1. silicon at the Σ13 (510)[001] symmetric tilt boundary of face-centered cubic Cu, one solute atom per 0.98 nm²: RPBE (remark: the same calculation in r2SCAN missed its lab check) E_seg,min (from a bulk Cu substitutional site, negative if bound) -0.31 eV